First-principles data

Within DFT-r2SCAN, (111) cleavage through a layer of substitutional Cd on Rh sites in cubic Rh in Fm-3m, cubic (4.0 Cd per nm² or 1 per 4 primitive cells of the plane, neutral cell, cut between atomic planes 2.19 Å apart) (remark: r2SCAN probably overstates the clean faces' magnetism) is found to have a traction (at a rigid opening of 0.25 Å) of 25.8 GPa, a traction (at a rigid opening of 0.45 Å) of 30.3 GPa, a traction (at a rigid opening of 0.65 Å) of 28.7 GPa, a traction (at a rigid opening of 0.9 Å) of 23.6 GPa, a traction (at a rigid opening of 1.4 Å) of 13.4 GPa and a traction (at a rigid opening of 2.2 Å) of 4.48 GPa.